monoclinic ordered Cs0.25Rb0.75I2 in Cm, #8 by HSE06 => calculated minimum vertical band gap 1.757 eV